Simulation summary

r2SCAN+rVV10 predicts that one CO2 molecule on free-standing monolayer h-BN with a 16-atom hole (four rings, fused as in pyrene) whose 10 rim atoms each carry one H (the relaxed defect's two sides differ, and one is called the upper, in its physisorption well on the upper side) has a longest of the molecule's C-O bond lengths of 1.172 Å, a maximum displacement of the membrane atoms of 0.19 Å and a total magnetic moment of 0.00 μ_B.